| crystal | symmetry | system | functional | result |
|---|---|---|---|---|
| Rh<sub>2</sub>LaSi | Cmcm | - | r2SCAN meta-GGA | ΔH<sub>f</sub> -1.1 eV atom⁻¹ |
| CoRb<sub>3</sub>S<sub>3</sub> | C2/m | - | r2SCAN meta-GGA | ΔH<sub>f</sub> -1.0 eV atom⁻¹ |
| TlTaCl6 | F-43m | no spin | r2SCAN meta-GGA | G 4 GPa; Young's modulus E 12 GPa |
| NiLi<sub>2</sub>F<sub>5</sub> | P-1 | - | r2SCAN+U | theoretical E<sub>g</sub> 1.6 eV |
| Li3RhO3 | P1 | start: r²SCAN | GW (G₀W₀@r2SCAN) | theoretical E<sub>g</sub> 3.5 eV |
| CsSrBr3 | Pnma | - | DFT (PBE) | ΔH<sub>f</sub> -2.0 eV atom⁻¹ |
| VPbO<sub>2</sub>F<sub>3</sub> | Cc | - | DFT (PBE) | ρ<sub>calc</sub> 3.60 g cm⁻³; E<sub>compound</sub> − E<sub>competing</sub> phases 44 meV atom⁻¹; atomization energy per atom 4.97 eV atom⁻¹ |
| RaBa3Ta2O9 | P3 | - | r2SCAN meta-GGA | net magnetization 0.0 Bohr magnetons per atom |
| K<sub>3</sub>B<sub>12</sub>H<sub>12</sub>I | R-3m | - | G0W0 with spin-orbit coupling | theoretical E<sub>g</sub> 7.2 eV |
| B2 RuPu | - | - | DFT (PBE) | highest magnetic moment on any atom 4.59 μB; magnetic polarization J 1.32 T; magnitude of the spin polarisation of the Fermi-level density of states 82 %; energy advantage of parallel spin alignment over the best alternative arrangement 60 meV per magnetic atom |
| NpGeTe | I4/mmm | - | r2SCAN+rVV10 | theoretical E<sub>g</sub> 0.0 eV |
| BiAu3S3 | P63 | - | r2SCAN+D4 | atomic volume 24 Å³/atom |